First-principles data

Compound  Symmetry  Theory  Result
InGaPAs  Pmm2, No. 25  PET-OMAD-S (machine-learned potential)  lowest optical phonon at the zone centre (negative if imaginary) 44.42 cm⁻¹
Rb$_2$TiBr$_6$  I4/m, No. 87  HSE06  computed band gap 2.65 eV
SnGe9  Cm  PBEsol  density of states within about 0.2 eV of the Fermi level 0.031 states/eV per atom; shear modulus (Hill average) 42.91 GPa; Young's modulus (Hill average) 105.1 GPa; Poisson's ratio (Hill average) 0.225; Vickers hardness (empirical estimate) 6.479 GPa; longitudinal speed of sound in a polycrystal 4.748 km/s
BeCdSn2As4  I-4  HSE06  electron effective mass 0.06 electron masses